| Formula | Space group | Case | Theory | Theoretical band gap [eV] | lab value |
|---|---|---|---|---|---|
| BN | Fmm2, #42 | -1.5% biaxial strain parallel to (010) | GW (G0W0 from PBE) | 5.0 | unstrained BN (hexagonal, P63/mmc): band gap = 6.0 eV (direct) |
| InAlPAs | P3m1 | - | PBEsol0 | 2.1 | - |
| Pb2ZrTiO6 | Pmm2 | started as Pmm2 | hybrid DFT (HSE06) | 3.7 | - |
| Pb2P2S7 | C2, #5 | -1% [001] uniaxial strain | HSE06@PBE | 2.4 | - |
| Ga2NAs | P-4m2 | +2.25% shear strain between [001] and [110] | DFT-PBE | 0.0 | - |
| Pt6ZnSn | P4/mmm, #123 | -2.4% [001] uniaxial strain | DFT-PBEsol | 0.0 | - |
| Cd3Se2Te | P3m1, #156 | +2% biaxial strain parallel to (0001) | B3LYP | 1.2 | - |
| ordered Sn0.5Si0.5O2 | C2221, #20 | +1% biaxial strain parallel to (001) | WC | 3.1 | - |
| Ge5Si2C3 | Cm, #8 | - | LAK | 0.0 | - |
| Li2CdZnF6 | R3, #146 | +1.6% [11-20] uniaxial strain | HSE06@PBE | 6.3 | - |
| Mg2ZnO3 | P-3m1, #164 | (0001) in-plane biaxial strain of +2.4%, no out-of-plane cell relaxation | HSE06@PBE | 4.9 | - |
| Sn2BiTaO6 | I4/m | - | HSE06@PBE | 2.0 | - |
| ordered Ge0.5Sn1.5C3 | Cm, #8 | - | RPBE | 0.0 | - |
| ZnSnO2 | P4mm, #99 | - | r2SCAN+rVV10 | 1.7 | - |
| PbAl2TiO6 | I-42m | - | mBJ | 1.3 | - |
| CuZn | R-3m, #166 | (0001) in-plane biaxial strain of +2.25%, no out-of-plane cell relaxation | PW91 | 0.0 | unstrained CuZn (Pm-3m): band gap = 0 eV (metallic, no gap) |